Compound	Space group	System	Functional	Remark	Charge-state +4 formation energy (EF at the VB maximum) [eV]	Charge-state +2 formation energy (EF at the VB maximum) [eV]
rhombohedral Bi2Te3	R-3m	interstitial N, in the growth that favours it most, with chemical potentials relative to the elements of -1.03 eV for N	r2SCAN+rVV10 with HSE06 band edges	a lower state may be missing; the defect may not keep this charge in a larger cell; not checked against measurements	4.43	4.14